DFT results

With DFT-PBE, we obtain for the (110) surface of MnZnPd2 [Pmmm] (9.0 Å thick) a magnetization M of 1.1 μB per atom.
With DFT-PBE, we obtain for manganese(II) selenate [Cmcm] a magnetization M of 0.8 μB per atom.
With DFT-PBEsol, we obtain for a (010) film of FeNiB (about 8 Å thick ({100} on the underlying tetragonal axes), with Co for the outermost Fe) a magnetization M of 0.6 μB per atom.
Calculations on the (0001) surface of nickelic oxide [R-3c] (6.6 Å thick) with DFT-r2SCAN yield a magnetization M of 0.4 μB per atom.
With DFT-PBEsol, we obtain for CoNiB [Fmmm] a magnetization M of 0.2 μB per atom.
Calculations on IrCo2Ag [Pmmm] with DFT-PBEsol (remark: doubtful) yield a magnetization M of 0.9 μB per atom.
With DFT (LDA), we obtain for MnBi2S2Te2 [R3m] a magnetization M of 0.7 μB per atom.
With DFT-PBE, we obtain for the (001) surface of MnSe [Fm-3m] (12.8 Å film) a magnetization M of 2.1 μB per atom.
Calculations on the (11-20) surface of LiCrSSe [R3m] (3.6 Å thick) with AM05 yield a magnetization M of 0.8 μB per atom.
Calculations on the (100) surface of MnFeNi2 [I-4m2] (3.6 Å thick) with DFT-r2SCAN yield a magnetization M of 2.3 μB per atom.
Calculations on a thin film exposing the (110) face of iron platinum (~11 Å thick ({100} of the parent cubic lattice), outermost Fe replaced by Ni) with DFT-PBEsol yield a magnetization M of 1.3 μB per atom.
With PBE+D3(BJ), we obtain for a sheet of HfVSe2Te2 [Pm] (1 layer) a magnetization M of 0.2 μB per atom.
With DFT-PBEsol, we obtain for Rh2CoNiTi2Al2 [Cmmm] (remark: doubtful) a magnetization M of 0.0 μB per atom.
Calculations on a 2D sheet of CdFeCl4 [C2/m] (1-layer-thick film) with DFT-PBE yield a magnetization M of 0.7 μB per atom.
Calculations on a thin film exposing the (001) face of manganese monophosphide (~9 Å thick, outermost P replaced by Sb) with DFT-PBE yield a magnetization M of 1.1 μB per atom.
Calculations on a 2D sheet of VPt3Se8 [P-3m1] (number of layers: 2) with DFT (LDA) yield a magnetization M of 0.1 μB per atom.
Calculations on Co6Ni2Si3Ge [Pm] with DFT (LDA) yield a magnetization M of 0.2 μB per atom.
Calculations on the (010) surface of HfTiVN3 [Imm2] (6.5 Å thick) with DFT-r2SCAN (remark: doubtful) yield a magnetization M of 0.2 μB per atom.
With DFT-PBE, we obtain for the (010) surface of MnCoP [Pnma] (5.1 Å thick) a magnetization M of 1.0 μB per atom.
With DFT-PBEsol, we obtain for a thin film exposing the (110) face of europous oxide (~9 Å thick) a magnetization M of 3.5 μB per atom.
In the lab, Fe2O3 (R-3c) shows a saturation moment per atom of 0.002 μB (α (hematite), in a saturating field, along perpendicular to [111], weak ferromagnetic moment of canted antiferromagnet). Calculations on diiron trioxide [R-3c] with PBE+U yield a magnetization M of 2.0 μB per atom.
Calculations on the (0001) surface of Mn3Sn [P6_3/mmc] (6.4 Å thick) with vdW-DF-C09 yield a magnetization M of 1.4 μB per atom.
With revPBE, we obtain for the (11-20) surface of L11 NiCu (7.5 Å thick) a magnetization M of 0.2 μB per atom.
Calculations on the (110) surface of FeNi3ZnAl3 [P4mm] (10.3 Å thick) with DFT-PBE yield a magnetization M of 0.1 μB per atom.
Calculations on the (010) surface of Fe5Ni [Cmmm] (5.9 Å thick) with DFT-PBE yield a magnetization M of 2.3 μB per atom.
Calculations on TiCo [Pm-3m] with DFT-PBEsol (remark: doubtful) yield a magnetization M of 0.0 μB per atom.
With rev-vdW-DF2, we obtain for a sheet of TiCrS4 [P2/m] (1 layer) a magnetization M of 0.3 μB per atom.
With PBE+D2, we obtain for a 2D sheet of VSeTe [P-3m1] (number of layers: 3) a magnetization M of 0.3 μB per atom.
With DFT-PBEsol, we obtain for the (10-10) surface of NiFe [R-3m] (3.6 Å film) a magnetization M of 1.8 μB per atom.
With rev-vdW-DF2, we obtain for a 2D sheet of ordered MnSe0.5Te0.5 [P4mm] (number of layers: 3) a magnetization M of 0.7 μB per atom.
With DFT-r2SCAN, we obtain for GdCo3Ni2 [P6/mmm] a magnetization M of 2.1 μB per atom.
With rev-vdW-DF2, we obtain for ReAg2Cl6 [R-3] a magnetization M of 0.3 μB per atom.